{"compound": "Al(N(CH3)2)3 adsorbed on Al/Ni-terminated NiAl(110) precovered with 2.4 Me-amd per nm²", "system": "1.64 nm² cell, Me-amd: N,N'-dimethylacetamidinate", "method": "rev-vdW-DF2", "nearest-neighbour Al_ads–Ni_surf distance [angstrom]": 2.40, "shortest Al_ads–Al_surf distance [angstrom]": 2.90, "nearest-neighbour N_ads–Al_surf distance [angstrom]": 2.05, "longest Al-N bond length in the adsorbate [angstrom]": 1.99, "longest C-N bond length in the adsorbate [angstrom]": 1.48}